MACE-MPA-0 (machine-learned potential) run on SnSiGeO6 [P1], +2.4% biaxial strain in the (010) plane, other dimensions held finished: energy relative to the unstrained cell = 3.881 meV/atom, mean in-plane stress, positive in tension = 1.617 GPa